First-principles data

crystal, symmetry, functional, remark, ΔE_mix vs. C2/m SrY2F8 and C2/m SrLa2F8 [meV/atom]
SrLaYF8, C2, HSE, doubtful: it includes the strain energy of another functional's geometry, 9.356